Fe4(PO4)3 (Cc); r2SCAN+U; formation energy -2.16 eV/atom
AuFe2Pt9 (P4/mmm, tetragonal); r2SCAN; minimum iron–platinum bond distance d_min 2.68 Å; smallest platinum–platinum separation d_min 2.73 Å; minimum platinum–gold bond distance d_min 2.77 Å
AuGa2PdSr (P4/nmm, tetragonal); r2SCAN; reflectivity (450 nm) 57 %; reflectivity (550 nm) 70 %; reflectivity (633 nm) 71 %; reflectivity (650 nm) 71 %
B2Cs2NpO7 (C2/c, monoclinic); r2SCAN shifted to the HSE06 gap; long-wavelength refractive index 1.72; optical permittivity ε_opt 2.97; refractive index n (λ = 589 nm) 1.75; long-wavelength Δn 0.049; Δn(589 nm) 0.058; νd 35